Formula & Symmetry & Case & Method & Density of states within about 0.2 eV of the Fermi energy [states/eV per atom] \\
\hline
VPd(100) slab & P4/nmm & 18.3 Å thin film & DFT (PBEsol) & 1.115 \\